Simulation summary

Calculations on Ta2MoMn (space group Fm-3m) with r²SCAN (remark: metallic, and in good metals electrons carry most of the heat) yield a bulk/shear modulus ratio of 2.48, a longitudinal speed of sound of 4.99 km/s, a transverse acoustic velocity of 2.56 km/s, an average speed of sound of 2.87 km/s, a Debye temp. of 342 K and a lower limit of lattice thermal conductivity of 0.90 W/(m K). With r²SCAN, we obtain for Co1 Er1 Si2 (space group Cmcm) a plasma frequency of 4.78 eV, an rms electron group velocity at E$_{F}$ of 5.68 ×10⁵ m/s, a ρ·λ of 12.6 ×10⁻¹⁶ Ω m², a lowest plasma frequency ω$_{p}$ of 2.76 eV, a largest intraband plasma frequency of 5.91 eV and a best-axis ρλ of 8.43 ×10⁻¹⁶ Ω m². Calculations on Ba3 Cd1 O9 Te2 (space group P$\bar{3}$m1) with r²SCAN yield a ΔH$_{f}$ of -2.06 eV/atom. With r²SCAN, we obtain for Ag1 F4 Pt1 (space group I4/mcm) a net magnetic moment μ of 0.00 μB/atom. With r²SCAN, we obtain for Eu1 Li2 O4 Si1 (space group P3$_{1}$21) an occupation n_5d per Eu atom of 0.9, a DOS-weighted average of E − E$_{VBM}$ over occupied Eu 5d states of -6.72 eV, an occupation n_4f per Eu atom of 7.0, a DOS-weighted average of E − E$_{VBM}$ over occupied Eu 4f states of -0.10 eV, an occupation n_3p per Si atom of 0.9 and a DOS-weighted average of E − E$_{VBM}$ over occupied Si 3p states of -8.02 eV. With r2SCAN+rVV10, we obtain for In1 Sb1 Se3 (space group Pnma) an electron band mass of 0.39 m_e. Calculations on Ga3 Hf2 Pd2 (space group C2/m) with r²SCAN yield a hafnium 5d density of states at the Fermi energy per eV per hafnium atom of 0.58, a palladium 4d density of states at the Fermi energy per eV per palladium atom of 0.17, a gallium 4s density of states at the Fermi energy per eV per gallium atom of 0.020 and a gallium 4p density of states at the Fermi energy per eV per gallium atom of 0.19. With r2SCAN+rVV10 shifted to the HSE06 gap, we obtain for Ge1 O2 Rb2 Se1 (space group C2/m) a static refractive index n(0) of 1.79, an electronic contribution to the dielectric constant of 3.21, an index of refraction at 589 nm of 1.83, a Δn(λ → ∞) of 0.194, a refractive-index anisotropy at 589 nm of 0.221 and an Abbe value of 25. Calculations on Ba2 F8 La1 Na1 (space group I$\bar{4}$m2) with r²SCAN yield an energy separation ΔE to the next valence band of 0.00 eV. With r²SCAN, we obtain for HfRh (space group Pnma) a shortest Hf–Rh bond length of 2.59 Å. Calculations on W2CrMn5B2 (space group P4/mbm) with r²SCAN yield a ⟨q$_{Bader}$⟩(W) of 0.43 e, a ⟨q$_{Bader}$⟩(Cr) of 0.32 e, a ⟨q$_{Bader}$⟩(Mn) of 0.17 e and a ⟨q$_{Bader}$⟩(B) of -1.02 e. Calculations on Ag1 La2 Sn1 (space group P4/mmm) with r²SCAN yield a saturation magnetic polarisation J$_{s}$ of 0.045 T and an electron spin polarisation at ε$_{F}$ of 20 %.